* MoSi2 (I4/mmm), B on Si's site: DFT-PBEsol (remark: not checked against measurements) formation energy relative to the most stable B site in the extreme Si-rich limit, where a native defect has zero formation energy 1.21 eV